Simulation summary

HSE06 run on CuPtCo (space group P4mm, tetragonal) finished: electronic DOS in a window of about ±0.2 eV centered on the Fermi energy = 0.342 states/eV per atom, spin polarization near the Fermi level = -28.27 %, largest single-site spin moment (m_max) = 2.255 Bohr magnetons
PBEsol+DMFT run on MgFeIr2 (space group Fm-3m) finished: largest persistent d-electron local moment in the paramagnet = 2.802 Bohr magnetons, largest instantaneous d-electron local moment = 2.978 Bohr magnetons
HISS run on FeRaLiF6 (space group P312, trigonal), (11-20) slab, thickness t = 10.6 Å finished: net spin moment = 0.6 Bohr magnetons per atom
HSE06 run on Sn2BaO3 (space group Pca2_1, orthorhombic), neutral V_{Sn} (site 2 of 2), 24-atom simulation cell, with respect to the elemental phases (remark: doubtful: it includes the strain energy of another functional's geometry) finished: formation energy E_f = 2.1 eV
r2SCAN run on VInBaF6 (space group P3m1, trigonal), neutral vanadium self-interstitial, 27-atom simulation cell, with respect to the elemental phases finished: formation energy E_f = 0.5 eV
HSE06 run on Sn2Zn (space group Fm-3m, cubic), Cu_{Zn}, 1 of 8 replaced finished: substitution energy E_sub = -0.2 eV
rev-vdW-DF2 run on TaSiC2 (space group Cm), (010) surface, 8.1 Å film (remark: doubtful: it includes the strain energy of another functional's geometry) finished: surface energy σ = 2.2 J/m2
r²SCAN+rVV10 run on AlCoNb (space group Pnma, orthorhombic), (100) slab, thickness t = 6.0 Å finished: electron work function = 4.4 eV
r2SCAN run on MoHfN (space group P4/nmm, tetragonal) finished: volume per atom = 13 Å3/atom
HSE06 run on Bi3O4Br (space group P4/mmm, tetragonal), neutral V_{Bi} (8-fold site), 32-atom simulation cell (remark: doubtful) finished: computed largest gap near EF = 0.920 eV
HSE06 run on TlNaS3 (space group Cm, monoclinic), neutral V_{Na}, 30-atom simulation cell, with respect to the elemental phases (remark: doubtful: it includes the strain energy of another functional's geometry) finished: formation energy E_f = 2.7 eV
PET-OMAD-S (machine-learned potential) run on WV (space group Imma, orthorhombic), (001) slab, thickness t = 4.3 Å finished: surface energy σ = 3.1 J/m2
PBEsol run on Cu4AgCo (space group P4mm, tetragonal), (110) slab, thickness t = 3.7 Å finished: net spin moment = 0.3 Bohr magnetons per atom
PBEsol run on ZnCd2MgO4 (space group C2/m, monoclinic), (010) slab, thickness t = 6.3 Å finished: surface energy σ = 1.4 J/m2
MACE-MPA-0 (machine-learned potential) run on Cd3ZnO8 (space group R-3, rhombohedral) finished: B0 = 120 GPa
r²SCAN+rVV10 run on Ga3Al4N7 (space group C2/m), neutral Ga vacancy (site 2 of 2), 42-atom cell finished: computed largest gap near EF = 2.956 eV, computed electronic gap between occupied and empty levels = 0.000 eV
TPSS run on Bi5Sb3O14 (space group P-1, triclinic) (remark: doubtful) finished: orientationally averaged effective hole mass (harmonic average) = 2.138 mₑ
LDA run on rock-salt InTe, neutral V_{In}, 32-atom simulation cell finished: electronic DOS in a window of about ±0.4 eV centered on the Fermi energy = 0.435 states/eV per atom
r2SCAN run on CoTa2Ti2 (space group I4/mmm, tetragonal), neutral Ti_{Ta}, 25-atom simulation cell, with respect to the elemental phases (remark: doubtful: it includes the strain energy of another functional's geometry) finished: formation energy E_f = -0.1 eV
rev-vdW-DF2 run on InGaSe2 (space group C2/m) finished: orientationally averaged effective hole mass (harmonic average) = 0.128 mₑ
HSE06 run on Ga2RaSiSe6 (space group P1, triclinic) finished: unit cell dimension a = 6.541 Å, b-axis length = 6.612 Å, c = 6.777 Å
rVV10 run on GaS2 (space group P-1), sheet, 1 layer finished: computed minimum direct band gap = 1.209 eV
HSE06 run on Ti2WCo9 (space group R3m), neutral Ti-on-Co antisite (site 2 of 3), 36-atom cell finished: electronic DOS in a window of about ±0.4 eV centered on the Fermi energy = 0.374 states/eV per atom
HSE06 run on AgYS2 (space group P-42_1m, tetragonal), (001) slab, thickness t = 16.3 Å finished: surface energy σ = 0.6 J/m2